Computed values

LDA gives In2Te5 (Cmc21) (remark: doubtful: it includes the strain energy of another functional's geometry) a heat of formation of -0.2 eV per atom. As measured, In2Te5 (phase not stated) has a formation enthalpy of -175.3 kJ/mol (298.15 K).